First-principles data

compound & symmetry & functional & result \\
\hline
Cu1 Rh1 Sc3 & Cmcm, no. 63 & DFT (r2SCAN) & interband ε2 (3 eV) 8.2; interband ε2 (5 eV) 10 \\
Ca3 Ga9 Pd2 & Immm, no. 71 & DFT (r2SCAN) & interband ε2 (0.5 eV) 39; interband ε2 (0.75 eV) 31; interband ε2 (1 eV) 34; interband ε2 (1.25 eV) 32; interband ε2 (1.5 eV) 33; interband ε2 (2 eV) 28 \\
AuSn3As2 & Immm & DFT (r2SCAN) & interband ε2 (3 eV) 11; interband ε2 (5 eV) 3.3 \\
Li1 Se2 Zr1 & P$\bar{3}$m1, no. 164 & DFT (r2SCAN) & interband ε2 (0.5 eV) 0.32; interband ε2 (0.75 eV) 1.6; interband ε2 (1 eV) 1.4; interband ε2 (1.25 eV) 0.93; interband ε2 (1.5 eV) 0.65; interband ε2 (2 eV) 2.0 \\